Task: estimate the GGA-PBEsol result for HgP2 in Pna21 (-0.75% uniaxial strain along [001]).
Answer: low-frequency dielectric constant 16.0

Q: What does HSE06 give for trigonal BiIn4P2Sb in P3m1, trigonal (remark: without LO-TO splitting)?
A: The highest Γ-point phonon frequency is 312 1/cm.